{"formula": "CH3C(C)C(CH2)CH2* → CH3C(C)C(CH)CH2* + H* on Ru(10-15)", "xc": "rev-vdW-DF2", "d(C–H) at the transition state for the bond being cleaved [Å]": 1.64, "modulus of the imaginary harmonic frequency of the transition structure on a rigid slab [cm⁻¹]": 882, "net Bader charge on the adsorbate in the activated complex [e]": -0.91, "ZPE difference between transition state and initial state [eV]": -0.15}
{"formula": "cyclo[C(CH3)CH2CH2CH2CH2]* → cyclo[C(CH3)CH2CH2CH2CH]* + H* on Ir(211)", "xc": "rev-vdW-DF2", "d(C–H) at the transition state for the bond being cleaved [Å]": 1.36, "modulus of the imaginary harmonic frequency of the transition structure on a rigid slab [cm⁻¹]": 351, "net Bader charge on the adsorbate in the activated complex [e]": 0.11, "ZPE difference between transition state and initial state [eV]": -0.10}
{"formula": "CH3C(C)CH2* → CH3C(C)CH* + H* on Rh(111)", "xc": "rev-vdW-DF2", "d(C–H) at the transition state for the bond being cleaved [Å]": 1.58, "modulus of the imaginary harmonic frequency of the transition structure on a rigid slab [cm⁻¹]": 795, "net Bader charge on the adsorbate in the activated complex [e]": -0.37, "ZPE difference between transition state and initial state [eV]": -0.14}
{"formula": "reaction Mo((CH3)3CN)2* → Mo(CH3C(CH2)(CH3)N)((CH3)3CN)* + H* on Mo(110)", "xc": "rev-vdW-DF2", "d(C–H) at the transition state for the bond being cleaved [Å]": 1.46, "modulus of the imaginary harmonic frequency of the transition structure on a rigid slab [cm⁻¹]": 780, "net Bader charge on the adsorbate in the activated complex [e]": -1.92, "ZPE difference between transition state and initial state [eV]": -0.16}
{"formula": "CH2CCH2* → CH2CCH* + H* on Cu(111)", "xc": "rev-vdW-DF2", "d(C–H) at the transition state for the bond being cleaved [Å]": 1.61, "modulus of the imaginary harmonic frequency of the transition structure on a rigid slab [cm⁻¹]": 1063, "net Bader charge on the adsorbate in the activated complex [e]": -0.59, "ZPE difference between transition state and initial state [eV]": -0.18}